With ωB97M-V//ωB97X-D3(BJ), we obtain for Rh(acac) + Si2H6 → Rh(SiH3)2(acac) (oxidative addition, gas phase) (acac: acetylacetonate) (remark: this method missed its lab check on activation energies; a ground state's spin is unsure; one step's saddle wasn't found in DFT) a transition-state enthalpy at 298 K (relative to the separated reactants, singlet path, step 2 of 2) of -216.6 kJ/mol.
With HSE06 on r²SCAN geometries, we obtain for an O atom (bonded to 1 In and 2 Zn; 3.71 Å from the defect) at interstitial H (charge +1; as a hydroxyl; nearest metals Ga at 2.4 Å, Zn at 2.6 Å, Zn at 2.7 Å, Zn at 2.8 Å and Ga at 3.2 Å) in amorphous In-Ga-Zn-O (In:Ga:Zn = 1:3:6) (remark: such values missed their lab check; a learned potential made the glass) a quadrupole coupling C_Q of ¹⁷O of 4.14 MHz.
With DFT-HSE06, we obtain for nickel replacing silicon in 4H-SiC (Si(h) site, total magnetization 2 μ_B (q = 0) and 3 μ_B (q = -1)) (remark: such values missed their lab check) an emission width at 0 K (electron capture at charge 0) of 0.36 eV and an emission width at 0 K (hole capture at charge -1) of 0.33 eV.
Calculations on an isolated Cr⁰–Kr⁰ atom pair (in the lowest electronic state located) with scalar-relativistic r²SCAN yield a highest occupied orbital energy (0.6 Å apart) of -4.45 eV, a highest occupied orbital energy (0.7 Å apart) of -4.39 eV, a highest occupied orbital energy (0.8 Å apart) of -4.56 eV, a highest occupied orbital energy (0.9 Å apart) of -4.54 eV, a highest occupied orbital energy (1 Å apart) of -4.24 eV and a highest occupied orbital energy (1.1 Å apart) of -4.55 eV.
With r²SCAN+rVV10, we obtain for a free-standing α-Al2O3(11-20) slab (corundum, R-3c) with 2 cation layers (indexed with a = 4.8 Å, b = 4.8 Å, c = 13.0 Å, no adsorbates) (remark: not checked against measurements; it may have no barrier to the lower form; only metastable) a mean cation Bader charge in cation layer 1 (counted from the surface, mean of both faces) of 2.50 e.
With r²SCAN+rVV10, we obtain for the etch step CF4(g) → CF3 (on 1 Cu) + F (on 3 Cu) (CF4 breaking its C-F bond) on clean Cu(111) slab (0.88 nm² slab cell) a F-C distance at the transition state (a bond that the reaction breaks) of 1.99 Å and a lower bound on the transition state's imaginary frequency of 383 cm-1.
Calculations on PdSn4 (space group Ccce) (r2SCAN structure, axes c < a < b) with r²SCAN + spin-orbit coupling yield a mean Fermi velocity of 7.79 ×10⁵ m/s.
Calculations on the EI fragmentation NiCl + e⁻ → Cl⁺ + Ni + 2e⁻ in the gas phase with B2GP-PLYP-D3(BJ)//ωB97X-D3(BJ) (remark: not checked against measurements; the double hybrid and the other functionals disagree; spin-contaminated; an electronic state is unsure) yield a thermochemical threshold energy at 0 K of 15.71 eV.
With ωB97M-V without VV10//ωB97X-D3(BJ), we obtain for gaseous Fe(C2H4)(CO)4 (name: tetracarbonyl(ethylene)iron) a dipole moment of 1.02 D.
Calculations on a Hf atom (bonded to 3 N and 5 C) of intact adsorbed HfCp(NMe2)3 on bare W(110) slab (surface concentration Γ = 0.88 nm⁻²) with r²SCAN ΔSCF on r²SCAN+rVV10 geometries (remark: not checked against measurements; less sure for a transition metal in a compound) yield a core-level Hf 4f7/2 binding-energy shift (relative to Hf bonded to 3 N and 5 C in gaseous HfCp(NMe2)3, after adding the adsorbate-free surface's work function) of 0.18 eV, an initial-state part of the Hf 4f7/2 shift (relative to Hf bonded to 3 N and 5 C in gaseous HfCp(NMe2)3, after adding the adsorbate-free surface's work function) of 2.74 eV and a final-state (screening) part of the Hf 4f7/2 shift (relative to Hf bonded to 3 N and 5 C in gaseous HfCp(NMe2)3, after adding the adsorbate-free surface's work function) of -2.56 eV.
Calculations on a Ga atom (neighbours O at 1.83, 1.88 and 1.90 Å; H at 1.54 Å; nearest metal Ga at 2.94 Å; 1.54 Å from the defect) at an O vacancy holding one H (charge 0; as H on metal; the missing O was bonded to 2 Ga and 1 Zn; nearest metals Ga at 1.8 Å, Ga at 2.1 Å, Zn at 2.4 Å, Ga at 3.6 Å and Ga at 3.6 Å) in gallium zinc oxide (amorphous, 2 Ga per 1 Zn) with LAK on r²SCAN geometries (remark: not checked against measurements; a learned potential made the glass; it may ionize in a larger cell; the isotropic part lacks core polarization; this form is never the stable one in HSE06) yield an isotropic ⁶⁹Ga hyperfine coupling of 178 MHz, a principal ⁶⁹Ga hyperfine value (smallest in size) of 168 MHz, a principal ⁶⁹Ga hyperfine value (middle in size) of 169 MHz and a principal ⁶⁹Ga hyperfine value (largest in size) of 197 MHz.
With r²SCAN+rVV10, we obtain for dimethylaluminum chloride on Ge(100)(2×1) with one H on every dimer atom (0.78 intact molecules per nm²) a deformation energy of the surface of 0.07 eV, a deformation energy of the adsorbate of 0.11 eV, an interaction energy of the deformed adsorbate and surface of -0.86 eV and a nonlocal dispersion term of the adsorption energy of -0.32 eV.
Calculations on an O atom (bonded to 1 In and 2 Ga; 2.86 Å from the defect) at an O vacancy holding one H (charge -1; as H on metal; the missing O was bonded to 2 In, 1 Ga and 1 Zn; nearest metals In at 1.5 Å, In at 1.8 Å, In at 2.6 Å, In at 2.8 Å and Ga at 3.4 Å) in amorphous In-Ga-Zn-O (In:Ga:Zn = 2:3:1) with HSE06 on r²SCAN geometries (remark: such values missed their lab check; a learned potential made the glass; metals trap two of the electrons, and in HSE06 such forms are almost never as stable as charge +1) yield a quadrupole coupling C_Q of ¹⁷O of 4.87 MHz.
Calculations on the reaction Ru(cymene)(chd) → Ru(cymene)* + chd (Ru(cymene)(chd) = (1,3-cyclohexadiene)(p-cymene)ruthenium) on H-terminated Si(100)-(2×1), one H per surface dimer atom (in-plane cell area 1.18 nm²) with HSE06-D3(BJ)//r²SCAN+rVV10 (remark: not checked against measurements) yield a reaction energy (from the separated reactants to the separated products) of -0.08 eV.
Calculations on CH2* → CH* + H* on the Si-terminated Mo3Si(110) surface with rev-vdW-DF2 (remark: this method missed its lab check) yield an activation barrier from the adsorbed reactant of 0.49 eV.
Calculations on the gas-phase dissociative electron attachment e⁻ + TeCl(OMe) → Te(OMe) + Cl⁻ with B2GP-PLYP-D3(BJ)//ωB97X-D3(BJ) (remark: not checked against measurements) yield a thermochemical threshold energy at 0 K of -0.84 eV.